trigonal MnGeN₂ (space group P3m1) (+1% biaxial strain in the (0001) plane) was studied in PBE (remark: not the ground state; doubtful), where its magnetic moment per atom equals 0.69 Bohr magnetons per atom.
Within GW (G₀W₀@PBE), monoclinic SnPtS₄ (space group P2/m) (+2% biaxial strain in the (001) plane, other dimensions held) is found to have a computed band gap Eg of 1.63 eV.
GeSi3 (space group Fmm2) (-2% biaxial strain in the (100) plane) was studied in PET-MAD-S 1.6 (machine-learned potential), where its mean atomic volume equals 21.3 Å³ per atom.
hexagonal WPCl (space group P6̄m2) (at 2 GPa) was studied in optB86b-vdW, where its N(E) within ~0.2 eV of EF equals 0.630 states/eV per atom.